Compound	Symmetry	Case	Functional	Remark	Result
FePS3	C2/m	+2.4% biaxial strain parallel to (001)	rev-vdW-DF2	not the ground state	d_max from S to its first coordination shell 2.082 Å; strain along the (001) plane normal -1.124 %
TiSnS2Se2	C2/m	ε_[010] = +1%, uniaxial	PBE+D3(BJ)	-	d_max from S to its first coordination shell 2.621 Å; strain averaged over the two transverse directions -0.366 %
ZrS2	P21/c	-1.6% biaxial strain in the (010) plane	DFT-PBEsol	-	d_max from S to its first coordination shell 2.652 Å; strain along the (010) plane normal 1.206 %
Sb2S3	C2/m	ε_[100] = -1.5%, uniaxial	PBE+D3(BJ)	-	d_max from S to its first coordination shell 2.669 Å; strain averaged over the two transverse directions 0.523 %
SnSSe	P2/m	ε_[001] = +1%, uniaxial	PBE+D3(BJ)	-	d_max from S to its first coordination shell 2.617 Å; strain averaged over the two transverse directions -0.314 %
Pt2S2SeTe	Cm	ε_[010] = -2%, uniaxial	PBE+D3(BJ)	-	d_max from S to its first coordination shell 2.494 Å; strain averaged over the two transverse directions 0.865 %
Sn2Ge2SSe3	Pm	+1.6% biaxial strain parallel to (001)	rev-vdW-DF2	-	d_max from S to its first coordination shell 2.545 Å; strain along the (001) plane normal -0.871 %
Ge4S2SeTe	Pm	+3% biaxial strain parallel to (001)	rev-vdW-DF2	-	d_max from S to its first coordination shell 2.532 Å; strain along the (001) plane normal -2.068 %
demicheleite-(Cl) (BiSCl)	Pnma	ε_[001] = +1.5%, uniaxial	PBE+D3(BJ)	-	d_max from S to its first coordination shell 2.715 Å; strain averaged over the two transverse directions -0.512 %
AgCuAs2S2	Pmn2_1	-0.5% biaxial strain parallel to (001)	DFT-PBE	-	d_max from S to its first coordination shell 2.540 Å; strain along the (001) plane normal 0.595 %
W3MoS4Se4	Pmm2	at 0.5 GPa	rev-vdW-DF2	-	d_max from S to its first coordination shell 2.432 Å; ΔV/V -1.131 %
Ge3SSeTe	Cm	+0.8% uniaxial strain along [001]	DFT-PBE	-	d_max from S to its first coordination shell 2.555 Å; strain averaged over the two transverse directions -0.161 %
NbWMo2S8	Pmm2	under an applied pressure of 1.5 GPa	PBE+D3(BJ)	-	d_max from S to its first coordination shell 2.437 Å; ΔV/V -2.502 %
CuC5N3H4S	P2_1	under an applied pressure of 2 GPa	r2SCAN+D3(BJ)	-	d_max from S to its first coordination shell 1.630 Å; ΔV/V -7.670 %
TiSnS4	Cm	-2% biaxial strain parallel to (100)	r2SCAN+D3(BJ)	-	d_max from S to its first coordination shell 2.586 Å; strain along the (100) plane normal 1.253 %
Pb2SSe	Pmm2	ε_[010] = -0.5%, uniaxial	DFT-PBE	-	d_max from S to its first coordination shell 3.224 Å; strain averaged over the two transverse directions 0.059 %